* Fe-Co-Pt compound Fe₅Co₂Pt (I4̄m2): PBEsol+DMFT (remark: doubtful: the cells may differ in a second way, such as a distortion that only some of them made, so their differences needn't come from the stated change) long-time d-shell moment in the paramagnet (maximum over sites) 2.274 μ_B, maximum instantaneous local moment of a d shell 2.614 μ_B
* Hf2FeSi (Cmcm): PBEsol+DMFT long-time d-shell moment in the paramagnet (maximum over sites) 0.404 μ_B, maximum instantaneous local moment of a d shell 1.745 μ_B, m*/m_band 1.385
* Sc-Fe-Co-Al compound Sc₂Fe₂CoAl (C2/m), +2% biaxial strain in (100), no Poisson relaxation: PBEsol+DMFT long-time d-shell moment in the paramagnet (maximum over sites) 1.255 μ_B, maximum instantaneous local moment of a d shell 2.093 μ_B, m*/m_band 2.564
* Rh-Sn compound RhSn₂ (Cmce), uniaxial strain ∥ [100]: +2%: PBEsol+DMFT long-time d-shell moment in the paramagnet (maximum over sites) 0.031 μ_B, maximum instantaneous local moment of a d shell 1.130 μ_B, m*/m_band 1.038
* RuFe2ZnC (P4/mmm): PBEsol+DMFT long-time d-shell moment in the paramagnet (maximum over sites) 1.382 μ_B, maximum instantaneous local moment of a d shell 2.082 μ_B, m*/m_band 3.655
* CrB-type VB, uniaxial strain ∥ [100]: -2.25%: PBEsol+DMFT long-time d-shell moment in the paramagnet (maximum over sites) 0.038 μ_B, maximum instantaneous local moment of a d shell 1.760 μ_B, m*/m_band 1.173
* Cr-Pd-Cu compound CrPd₅Cu₂ (I4/mmm): PBEsol+DMFT (remark: not the ground state) long-time d-shell moment in the paramagnet (maximum over sites) 4.273 μ_B, maximum instantaneous local moment of a d shell 4.371 μ_B
* Hf5CrCo4 (P4/mmm): PBEsol+DMFT long-time d-shell moment in the paramagnet (maximum over sites) 1.664 μ_B, maximum instantaneous local moment of a d shell 2.535 μ_B, m*/m_band 2.066
* CrMn₂Br₆ (chromium manganese bromide) (C2/m): PBEsol+DMFT long-time d-shell moment in the paramagnet (maximum over sites) 4.869 μ_B, maximum instantaneous local moment of a d shell 4.882 μ_B
* In-Fe-Ir compound InFeIr₂ (Fm3̄m), lattice fixed to that of MgFeIr₂: PBEsol+DMFT long-time d-shell moment in the paramagnet (maximum over sites) 2.869 μ_B, maximum instantaneous local moment of a d shell 3.011 μ_B
* V-Cu compound VCu (P4/mmm): PBEsol+DMFT long-time d-shell moment in the paramagnet (maximum over sites) 0.408 μ_B, maximum instantaneous local moment of a d shell 1.960 μ_B, m*/m_band 1.363
* Ti₆C (titanium carbide) (P3̄1m): PBEsol+DMFT long-time d-shell moment in the paramagnet (maximum over sites) 0.122 μ_B, maximum instantaneous local moment of a d shell 1.633 μ_B, m*/m_band 1.179
* W2CrS4Se2 (P3m1): PBEsol+DMFT long-time d-shell moment in the paramagnet (maximum over sites) 0.087 μ_B, maximum instantaneous local moment of a d shell 2.019 μ_B
* W₂Mo₂CrC₅ (tungsten molybdenum chromium carbide) (Pm), Amm2-type order, 0% pairs of dissimilar atoms: PBEsol+DMFT long-time d-shell moment in the paramagnet (maximum over sites) 0.092 μ_B, maximum instantaneous local moment of a d shell 1.858 μ_B, m*/m_band 1.073
* V₂Sn₃S₆Se₄ (P3m1), uniaxial strain ∥ [112̄0]: +2%: PBEsol+DMFT long-time d-shell moment in the paramagnet (maximum over sites) 1.055 μ_B, maximum instantaneous local moment of a d shell 1.976 μ_B, m*/m_band 2.096
* Mg2NiGaO6 (R3): PBEsol+DMFT long-time d-shell moment in the paramagnet (maximum over sites) 0.081 μ_B, maximum instantaneous local moment of a d shell 1.207 μ_B, m*/m_band 1.050